First-principles data

Crystal	Space group	Theory	Hyperbolic window width [eV]	Mean interband ε″ (800–2500 nm)
MnFeAl	I4mm	r2SCAN	0.00	21